## SiF₄ on W(110) precovered with 0.5 ML O in threefold hollow sites, (2×1) cell, coverage 0.88 per nm², intact
rev-vdW-DF2 results
remark: not checked against measurements
adsorption energy (negative if bound): -0.26 eV

## (benzene)(1,3-cyclohexadiene)ruthenium adsorbed on Ru(0001), with a quarter layer of O in hcp hollows (2×2), coverage 0.99 per nm², intact
vdW-DF2 results
remark: not checked against measurements
adsorption energy (negative if bound): -0.86 eV

## AlMe3 adsorbed on the bare nickel (111) surface, coverage 1.20 per nm², intact
r2SCAN+rVV10 results
remark: this method missed its lab check; counts from the monomer, though the vapour can be largely dimers; at best metastable, as a reacted form is lower in r2SCAN+rVV10
adsorption energy (negative if bound): -1.70 eV

## BF₃ adsorption complex on Si₀.₅Ge₀.₅(100)-(2x1) at an chlorine coverage of one atom per dimer atom, coverage 0.82 per nm², intact
r2SCAN+rVV10 in VASP results
remark: not checked against measurements; one random arrangement of the alloy
adsorption energy (negative if bound): -0.21 eV

## HCl adsorbate on the Si/Ti-terminated Ti₅Si₃(0001) facet
rev-vdW-DF2 results
remark: this method missed its lab check; the program warned about an electronic state
adsorption energy (negative if bound): -0.48 eV

## PH₃-adsorbed hydroxylated m-ZrO₂ (-111) surface, 4.5 bridging OH groups/nm², coverage 0.75 per nm², intact
rev-vdW-DF2//r2SCAN+rVV10 results
remark: not checked against measurements
adsorption energy (negative if bound): -0.53 eV

## WF₆/aminated m-HfO₂(001) (3.8 μ-NH₂ and 3.8 μ-OH per nm²), coverage 0.95 per nm², intact
r2SCAN+rVV10 results
remark: not checked against measurements; the surface is metastable, as it has a lower form; at best metastable, as a reacted form is lower in r2SCAN+rVV10
adsorption energy (negative if bound): -1.41 eV

## NMe3 adsorbed on Si(100)-(2×1), with one H on each dimer atom, coverage 0.85 per nm², intact
ωB97M-V//r2SCAN+rVV10 results
remark: not checked against measurements
adsorption energy (negative if bound): -0.34 eV